DFT (LDA) predicts that the (010) surface of TiAs2 in Pnnm (9.8 Å film) has a calculated energy band gap of 0.00 eV.
DFT-PBE gives Ni2GeSi(0 1 0) in Pmc2_1 (t_film = 17.2 Å) a WF of 4.36 eV.
DFT-PBEsol gives a Cd_Al center in LiAlSi in P4/nmm (x_Cd = 25%) a mean density of states in a window of roughly ±0.4 eV centred on EF of 0.211 states/eV per atom.
DFT-PBEsol predicts that Ge substituting for Al (site 2 of 2) in LaAlO3 in Cmcm (1 in 6) has a M_tot per cell of 1 μB and a largest on-site spin moment of 0.151 μB.
DFT (LDA) predicts that a v_In[0] center (11-fold site) in Ni2In3 in P-3m1 (30-atom host supercell) has a mean density of states in a window of roughly ±0.4 eV centred on EF of 0.400 states/eV per atom.
HSE06+D3(BJ) predicts that Al2PAs(11-20) in R3m (t_film = 7.9 Å) has a calculated energy band gap of 1.96 eV.
DFT (LDA) gives MnTiSe3 in R3m (remark: not the ground state; doubtful: it includes the strain energy of another functional's geometry) a formation energy from the elements of -0.74 eV atom⁻¹.
MACE-MPA-0+D3(BJ) (machine-learned potential) gives Bi2Sb6Se5STe6 in Pm a shear modulus (VRH average) of 16.90 GPa, a Young's modulus (Voigt–Reuss–Hill average) of 43.92 GPa, a highest Γ-point phonon frequency of the simulation cell of 210.4 cm^-1, a BiSb3Se3Te3–BiSb3S3Te3 mixing energy (R3m endmembers as reference) of 1.634 meV atom⁻¹ and a ν (Hill average) of 0.299.
DFT-r2SCAN predicts that PtNiSi2 in Pm has a cell parameter a of 4.834 Å, a length of lattice vector b of 3.321 Å and a lattice parameter c of 9.736 Å.
DFT-PBEsol gives Al2O3(11-20) in R-3 (t_film = 7.2 Å) a surface energy σ of 1.86 J m⁻². Experimentally, Al2O3 (phase not stated) has a mean surface energy of 0.9 J/m².
SevenNet-0 (machine-learned potential) gives a neutral Al-on-As antisite (next to 4 Al) in InAl2PAs2 in Imm2 (30-atom cell, from the pure elements) a defect formation enthalpy ΔHf of 2.35 eV.
DFT-PBE gives the (110) surface of CsRbSnBr6 in F-43m (3.9 Å film) a CBM depth below vacuum of 4.53 eV.